DFT results

amorphous oxide of In and Ga in the atomic ratio 3:1, 108 O atoms, quenched structure 3, no defects / HSE06 on r²SCAN geometries (remark: such values missed their lab check; a learned potential made the glass) / all-site mean magnitude of C_Q (e²qQ/h) for ¹⁷O: 3.68 MHz / average absolute nuclear quadrupole coupling constant (C_Q) of ¹⁷O for the 52 sites with 3-fold metal coordination: 4.84 MHz / average absolute nuclear quadrupole coupling constant (C_Q) of ¹⁷O for the 56 sites with 4-fold metal coordination: 2.60 MHz
gaseous SiMe2Br2, name: dibromodimethylsilane / binary-encounter-Bethe (BEB) theory on Hartree-Fock orbitals with an ωB97M-V threshold (remark: not checked against measurements) / 100 eV total electron ionisation (EI) cross-section: 15.4 Å² / 200 eV total electron ionisation (EI) cross-section: 11.7 Å² / 500 eV total electron ionisation (EI) cross-section: 6.65 Å² / 1000 eV total electron ionisation (EI) cross-section: 3.97 Å²
amorphous oxide of In and Ga in the atomic ratio 1:1, O atom (bonded to 2 In and 1 Ga; 2.93 Å from the defect) at interstitial H (charge -1; as a hydroxyl; nearest metals Ga at 2.6 Å, In at 2.6 Å, In at 2.6 Å, In at 2.7 Å and In at 3.2 Å) / HSE06 on r²SCAN geometries (remark: such values missed their lab check; a learned potential made the glass; it may ionize in a larger cell; metals trap two of the electrons, and in HSE06 such forms are almost never as stable as charge +1) / oxygen-17 quadrupolar coupling C_Q: 6.07 MHz
adsorption of AlCl3 on bare hexagonal La2O3(0001), adsorbed as the whole molecule, 0.83 per square nanometre / r²SCAN+rVV10 / Bader charge on the adsorbate (net, positive for electron loss): 0.00 e / adsorption-induced vacuum level shift: 0.96 eV
amorphous InGaZnO4 of low density (5.53 g/cm³), In atom (bonded to 5 O; 3.50 Å from the defect) at interstitial H (charge +1; as a hydroxyl; nearest metals Zn at 2.5 Å, Zn at 2.5 Å, In at 2.8 Å, Zn at 3.4 Å and In at 3.5 Å) / r2SCAN meta-GGA (remark: not checked against measurements; a learned potential made the glass; without the cell's charged background, about 0.2 eV higher per unit of positive charge; with the core hole its sign may differ) / initial-state contribution to the In 1s binding energy shift from the average over In atoms in the defect-free film: 0.06 eV / In 1s binding energy shift in the initial-state approximation, relative to the same atom without the defect: 0.03 eV
Br adsorbed on clean Ru(0001), coverage 4.0 nm⁻², 0.76 nm² surface cell / rev-vdW-DF2//r²SCAN+rVV10 (remark: r2SCAN+rVV10 missed its lab check on level shifts) / electronic work function: 4.75 eV / modification-induced work function change, ΔΦ: -0.48 eV
the gas-phase dissociative ionization e⁻ + AlMe2(OMe) → AlMe2 + OCH3⁺ (rearranged) + 2 e⁻ / PBE0-D3(BJ)//ωB97X-D3(BJ) (remark: not checked against measurements) / thermochemical threshold at 0 K: 12.07 eV
PO(OMe)3 adsorbed on α-cristobalite SiO2(101) with 4.9 single silanols per nm², adsorbed as the whole molecule, 0.61 per square nanometre / rev-vdW-DF2//r²SCAN+rVV10 (remark: the same calculation in r2SCAN+rVV10 missed its lab check) / adsorption energy E_ads (negative = exothermic): -0.96 eV
wurtzite Al0.67Sc0.33N with 4.17% Mg and 4.17% Hf on the cation sublattice, relaxed lattice parameters and positions (zero stress), one Al28Sc16Hf2Mg2N48 SQS, no configurational averaging / DFT-LDA / vL along c at constant D: 7.80 km/s
wurtzite ZnO in P63mc, Cu on Zn's site next to interstitial H, charge 0, Cs symmetry / HSE06 at r²SCAN's lattice / d(H–O) at the defect: 0.975 angstrom / H...O separation between the hydrogen of the defect and the closest acceptor it points towards: 2.482 angstrom
aqueous cleavage of the As-O bond of As(OH)2-OAs(OH)2 (a cluster model of the native oxide of a III-V compound of As) by H3PO4, direct reaction in 1 M etchant without forming an adduct, 3 extra explicit solvent waters / PBE0-D3(BJ)/SMD//B3LYP-D4 (remark: this method missed its lab check) / ΔG‡ at 25 °C (maximum rise in G from the reactants or any prior minimum): 59.8 kJ mol⁻¹ / log10(k_Eyring/s⁻¹) per bond at 25 °C with 1 mol/L etchant: 2.3
intermetallic RuAl in Pm-3m, No. 221, step along [1-10] on the (110) surface, stepped (3 3 -1) surface, terraces 8.9 Å across, non-reconstructed one-layer step, edge termination of second-lowest PBEsol formation energy with chemical potentials halfway between their limits, most undercoordinated atom Ru (7 neighbors), depleted in Al by 0.5 atoms per repeat length relative to bulk and terraces / DFT (PBEsol) (remark: such dipoles came out smaller than the few measured ones) / step dipole moment per repeat unit (positive when it reduces the work function): -0.003 D
gaseous RhCl2I / ωB97M-V//ωB97X-D3(BJ) / ΔEST (singlet minus triplet): 0.0 kJ mol⁻¹
amorphous Si3N4 with 4.3 NH2 and 4.3 NH per nm², benzoic acid adsorbed, 1.16 nm² cell, gas at 10 Pa / transition-state theory on optB88-vdW//r²SCAN+rVV10 (remark: not checked against measurements; one patch of a glass that a learned potential made; the slab has a lower form) / log10(equilibrium coverage) of the molecularly adsorbed species at 250 °C, as a fraction of sites and with reactions neglected: -2.2
the gas-phase dissociative electron attachment e⁻ + FeCp → Fe⁻ + Cp / r²SCAN-D4//ωB97X-D3(BJ) (remark: not checked against measurements; a ground state's spin is unsure) / thermochemical threshold at 0 K: 2.43 eV
the reaction Si2H6* → 2 SiH3* on Mo(110) precovered with 3.6 Br per nm², 1.12 nm² cell / r²SCAN+rVV10//rev-vdW-DF2 (remark: the same calculation in rev-vdW-DF2 missed its lab check on clean surfaces' barriers; an adsorbed state may be short-lived; only an estimate, as no saddle converged; further bonds break past the saddle; the top lies below the separated reactants or products) / reverse Ea relative to isolated adsorbed products: 2.44 eV
pristine TiN (100) facet, C atom (bonded to 2 H and 2 C; 2.9 Å above the adsorbate-free surface's top heavy atom) of intact adsorbed butanal, at a coverage of 0.86/nm² / PBEsol ΔSCF on r²SCAN+rVV10 geometries (remark: not checked against measurements; the hole is probably overscreened in this small cell) / core-level C 1s binding-energy shift (relative to C bonded to 2 H and 2 C in gaseous butanal, 1.52 and 1.52 Å from its heavy neighbours, after adding the adsorbate-free surface's work function): -2.58 eV
wurtzite AlN with 4.17% Li and 8.33% Hf on the cation sublattice, relaxed lattice parameters and positions (zero stress), one Al42Hf4Li2N48 SQS, no configurational averaging / r2SCAN meta-GGA / static k value perpendicular to the c-axis at fixed strain: 8.35 / static dielectric constant along c at fixed strain: 10.45
Ni(PF3)3 adsorbed on Si-terminated NiSi2(111) / r²SCAN+rVV10//rev-vdW-DF2 (remark: the same calculation in rev-vdW-DF2 missed its lab check) / formation energy ΔEf with respect to solid nickel and gaseous HF, PH3 and H2: -7.07 eV
H/Ge(100)-(2×1) at 1 ML coverage (one H on each dimerized Ge), band of the symmetric C-H stretch of CH3 bonded to Si (3 modes per cell) at the reacting site after the step Ge-H* + SiMe3(NMe2) → Ge-SiMe3* + HNMe2, cell area 1.3 nm² / r²SCAN+rVV10 (remark: the product may have lower forms) / harmonic vibrational frequency (intensity-weighted average): 3006 cm-1 / anharmonic vibrational frequency in the Morse approximation: 2878 cm-1 / harmonic wavenumber with deuterium substituted for hydrogen: 2159 cm-1
intermetallic Sc2Ni2In in P4/mbm, No. 127, crystal structure from r2SCAN / r²SCAN + Boltzmann transport with a constant mean free path (remark: this method missed its lab check; so anisotropic that a polycrystal's value can lie far from the mean) / Hall carrier concentration nH at 295 K (from the magnitude of the mean RH): 1.60 ×10²² cm⁻³ / Hall mobility at 295 K divided by the mean free path in nm: 2.21 cm²/(V s)
W in Im-3m, No. 229, bromine interstitial defect, Br dissolved from Br2 gas into its most stable position, adjacent to 5 W, with off-site displacement of host W / RPBE on rescaled r²SCAN geometries (remark: not checked against measurements; the small cell strains the interstitial, raising its energy) / E_sol (no ZPE): 11.14 eV / ΔE_sol (with r2SCAN ZPE correction): 11.18 eV
Ag in Fm-3m, No. 225, free-standing 0.57 nm diameter [100] nanowire, temperature 300 K, axial current flow, 6 atoms in the 1D unit cell / PBEsol on rescaled r²SCAN geometries (remark: not checked against measurements; very sensitive to the Fermi level) / ballistic Landauer conductance: 2.28 G₀ / ballistic electrical conductance divided by cross-section area: 0.717 ×10¹⁵ S/m² / ballistic conductance per area normalized to the bulk value: 0.824 / σ/σ_bulk (same constant τ): 0.647
amorphous In-Zn oxide (In:Zn = 1:3), H atom (neighbours Zn at 1.61 Å (which has 3 O), Zn at 1.76 Å (4 O); nearest O at 2.67 and 2.73 Å; H at 1.84 Å) at an O vacancy holding two H (charge +1; as two H on metals; the missing O was bonded to 2 In and 2 Zn; nearest metals Zn at 1.8 Å, Zn at 2.4 Å, In at 2.5 Å, In at 2.6 Å and Zn at 2.7 Å) / HSE06 on r²SCAN geometries (remark: a learned potential made the glass; the structure isn't a minimum in HSE06; this form is never the stable one in HSE06) / s-like net spin within the atom's PAW radius: 0.045 electrons